Computed values

| compound | space group | case | theory | result |
|---|---|---|---|---|
| Pd6CuAg3Sb2 (palladium copper silver antimonide) | Cm | - | PET-OMAD-S (machine-learned potential) | transverse acoustic velocity v_T in polycrystalline form 1.946 km s⁻¹; elastic Debye temperature θ_D 260.2 K |
| BeZnS2 | - | (010) film, about 12 Å thick ({10-10} on the underlying hexagonal axes), with Se for the outermost S | MS-PBEl | ionization potential 5.67 eV |